Calculated properties

With PBEsol on HSE06 geometries, we obtain for an Os-on-In substitution in bixbyite In2O3 (charge +3, spin 1, on the In site with 6 O at a mean 2.19 Å, about C2 symmetry, nucleus: In with 6 O at 2.13 to 2.41 Å, 3.43 Å from the atom with the most spin, mean of 2 alike) (remark: the isotropic part lacks core polarization) an isotropic hyperfine coupling constant a_iso for ¹¹⁵In of 83.8 MHz and an axial hyperfine parameter b for indium-115 (with A∥ = a + 2b) of 2.18 MHz.